Calculated properties

crystal & symmetry & method & log10 of the Kondo temperature in K & share of the time for which Ce's 4f shell is empty, in the Kondo model [%] & mean strength of the 4f shell's mixing over the 3 eV below the Fermi level [meV] \\
\hline
CeNi2B2N & I4/mmm & GGA-PBEsol & 3.7 & 41 & 188 \\
rhombohedral Ce$_2$Co$_{15}$Ga$_2$ & R$\bar{3}$m & GGA-PBEsol & 4.0 & 45 & 239 \\
CeNi2Ge2 & I4/mmm & GGA-PBEsol & 2.9 & 21 & 123 \\
CeCo2Ni2Si & Cmmm & GGA-PBEsol & 4.0 & 48 & 288 \\
trigonal Ce$_3$Al$_4$Si$_6$ & P$\bar{3}$m1 & GGA-PBEsol & 1.5 & 2 & 85 \\
Ce2In4GaBi & I4/mmm & GGA-PBEsol & 1.9 & 3 & 75 \\
cubic CePt$_4$In & F$\bar{4}$3m & GGA-PBEsol & 3.3 & 26 & 164 \\
hexagonal CeNi$_4$B & P6/mmm & GGA-PBEsol & 3.9 & 45 & 243 \\
orthorhombic Ce$_2$Co$_3$Ge$_5$ & Ibam & GGA-PBEsol & 3.4 & 31 & 143 \\